First-principles data

| Compound | Symmetry | Functional | Incompressibility [GPa] |
|---|---|---|---|
| Cr4SnTe8 | R-3m | r2SCAN+rVV10 | 33 |
| V4Mn5Zn | P4/mmm | r2SCAN | 97 |
| perovskite-type ErRh3B | - | r2SCAN | 200 |
| PrNiP | P6_3/mmc | r2SCAN | 119 |
| C20H24CuN18O8 | P-1 | r2SCAN+rVV10 | 19 |
| BaCaRh2Ge2 | P4mm | r2SCAN+rVV10 | 40 |
| V2NiRh5 | I4/mmm | r2SCAN | 266 |
| Sc3HfZr | C2/m | r2SCAN | 68 |
| Mg3ZnIn | C2/m | r2SCAN | 48 |
| FePd3Cu | Cmcm | r2SCAN | 178 |
| C9H9ClCuN5 | P-1 | r2SCAN+rVV10 | 22 |
| CrCoP2 | Pmn2_1 | r2SCAN | 153 |
| γ-PdCl2 | - | r2SCAN+rVV10 | 28 |
| Ni5Ge3 | C2/c | r2SCAN | 177 |
| LaIrPtAl5 | Imm2 | r2SCAN | 103 |
| Nb5Fe4Si4 | I4/m | r2SCAN | 192 |